SbZr2 (100) (I4/mmm, no. 139), 10.2 Å thick film
functional: DFT (PBEsol)
density of states within about 0.2 eV of the Fermi level: 1.057 states/eV per atom

AgBaGaMg2 (100) (I4mm, no. 107), 9.3 Å thick film
functional: DFT (PBEsol)
density of states within about 0.2 eV of the Fermi level: 0.775 states/eV per atom

La4Se5Sr (I4/mmm, no. 139)
functional: DFT (PBEsol)
density of states within about 0.2 eV of the Fermi level: 0.523 states/eV per atom
shear modulus (Hill average): 35.19 GPa
Young's modulus (Hill average): 90.44 GPa
elastic constant C11: 118.8 GPa
elastic constant C12: 78.20 GPa
elastic constant C13: 17.14 GPa

FePd3Ti4 (P4/mmm, no. 123)
functional: DFT-LDA
density of states within about 0.2 eV of the Fermi level: 1.076 states/eV per atom

NbS10W4 (Cm, no. 8), freestanding sheet, 1 monolayer
functional: HSE06+D3(BJ)
density of states within about 0.2 eV of the Fermi level: 0.169 states/eV per atom

AgAu3Sn (C2/c, no. 15)
functional: r2SCAN meta-GGA
density of states within about 0.2 eV of the Fermi level: 0.259 states/eV per atom

nickel disilicide (311) (Fm-3m, no. 225), 19.5 Å thick film
functional: DFT (PBEsol)
density of states within about 0.2 eV of the Fermi level: 0.265 states/eV per atom

In2Ir2Sr (P4/nmm, no. 129)
functional: HSE06 hybrid DFT
density of states within about 0.2 eV of the Fermi level: 0.334 states/eV per atom

AgScZn2 (F-43m, no. 216)
functional: MS-B86bl
density of states within about 0.2 eV of the Fermi level: 0.401 states/eV per atom
mean Fermi velocity: 6.170 10⁵ m/s

V2MoCr (Fm-3m), (110) surface, 8.4 Å film
functional: r2SCAN meta-GGA
density of states within about 0.2 eV of the Fermi level: 1.037 states/eV per atom

Al3Ti2 (I4/mmm, no. 139)
functional: HSE06 hybrid DFT
density of states within about 0.2 eV of the Fermi level: 0.673 states/eV per atom

PtNiSi (P4/nmm), (100) surface, 12.4 Å film
functional: DFT-LDA
density of states within about 0.2 eV of the Fermi level: 0.325 states/eV per atom

Ni2Sn3, (0001) film, about 12 Å thick
functional: r2SCAN meta-GGA
remark: doubtful
density of states within about 0.2 eV of the Fermi level: 0.464 states/eV per atom

Cu4MnSc5 (110) (P4/mmm, no. 123), 9.0 Å thick film
functional: r2SCAN meta-GGA
density of states within about 0.2 eV of the Fermi level: 0.904 states/eV per atom
spin polarisation near the Fermi level: -8.40 %
largest spin moment on one atom: 3.885 μB

nickel monogermanide (001) (P4/nmm, no. 129), 19.2 Å thick film
functional: OFR2
remark: doubtful
density of states within about 0.2 eV of the Fermi level: 0.493 states/eV per atom

AlCCrTi (P-6m2, no. 187)
functional: HSE06 hybrid DFT
density of states within about 0.2 eV of the Fermi level: 0.457 states/eV per atom